Computed values

[HISS] monoclinic HfO2 (P21/c), In on Hf's site next to Lu on Hf's site, net spin 0 μB at charge 0 and 1 μB at charge -1 (remark: one charge is never the lowest (negative U); from an extrapolated curve; such values missed their lab check): energy released on relaxing charge state 0 from the equilibrium geometry of charge state -1 to its own = 3.55 eV
[DD-r2SCAN] α-aluminium oxide (R-3c, #167), C–vacancy complex (C_O–V_O), total magnetic moment 0 μB for q = +2 and 1 μB for q = +1, metastable configuration at q = +2 (remark: a lower electronic state was found; such values missed their lab check): energy released on relaxing charge state +2 from the equilibrium geometry of charge state +1 to its own = 1.42 eV, energy released on relaxing charge state +1 from the equilibrium geometry of charge state +2 to its own = 3.66 eV